Computed values

alpha-MoB2 / GGA-PBE / density ρ 7.39 g cm⁻³ / atomization energy per atom 6.56 eV/atom / Fermi-level density of states 0.51 per eV per atom; vs measured: density = 7.8 g/cm³ (hexagonal), cohesive energy = 6.55 eV per atom (hexagonal, atomization energy from thermochemical data at 298 K)
Co3AsO6 (space group R3, No. 146) / r2SCAN+U / density ρ 6.00 g cm⁻³